Computed values

Ag₃Se₃Sn in R3̄, no. 148, neutral antisite Sn on the Ag sublattice, 28-atom cell | HSE06 | density of states N(E) averaged over approximately EF ± 0.4 eV 0.163 states/eV per atom
PdCu₃N (copper palladium nitride) in Pm3̄m, no. 221, B replacing N, 1 in 7 | HSE06 | density of states N(E) averaged over approximately EF ± 0.4 eV 0.132 states/eV per atom
Heusler Co₂GaMn, Re replacing Mn, 25% Re | HSE06 | density of states N(E) averaged over approximately EF ± 0.4 eV 0.378 states/eV per atom | spin polarization ratio near the Fermi energy -56.44 % | net spin magnetization integrated over the cell 26.14 μB | largest local spin magnetic moment μ_spin 4.031 μB
L12 AuCu₃ in Pm3̄m, no. 221, Pt replacing Cu, 1 in 24 | r²SCAN+SOC | density of states N(E) averaged over approximately EF ± 0.4 eV 0.286 states/eV per atom